Simulation summary

## YPd2Si2 in I4/mmm, (100) surface, film thickness 10.2 Å
r²SCAN results
mean distance to the nearest neighbour: 2.522 Å
distance between the film's outermost nuclei: 8.536 Å
shortest distance between two atoms: 2.284 Å

## Ti4C2GeSn in P-6m2, In substituting for Sn, 1 in 4
r²SCAN results
density of states within about 0.4 eV of the Fermi level: 0.406 states/eV per atom

## RuNi7 in Fm-3m, Co substituting for Ru, 1 in 4
MACE-MPA-0 (machine-learned potential) results
substitution energy: -0.6 eV

## Ni5Al3 in Cmmm, Zn substitutional on Ni (Zn_Ni) (next to 4 Al and 8 Ni), 1 in every 20 substituted
r²SCAN results
density of states within about 0.4 eV of the Fermi level: 0.467 states/eV per atom

## M-type GdTaO4, La substitutional on Ta (La_Ta), 1 in every 4 substituted
r²SCAN results
substitution energy: 4.3 eV

## Hf5Te4 in I4/m, Mo substituting for Hf (12-fold site), 1 in 15
GGA-PBEsol results
substitution energy: 0.6 eV

## Lu2TaNbO8 in P2, neutral missing Lu atom (V_Lu) (site 2 of 2), 24-atom cell, chemical potentials of the pure elements
SevenNet-0 (machine-learned potential) results
formation energy: 14.2 eV

## La2Au4AgGe3 in P-4m2, neutral Ag-on-Au antisite defect (Ag_Au) (site 3 of 3), periodic cell with 30 atoms
r²SCAN results
mean outward shift of the defect site's first shell of neighbours: -0.003 Å
largest shift of a host atom: 0.039 Å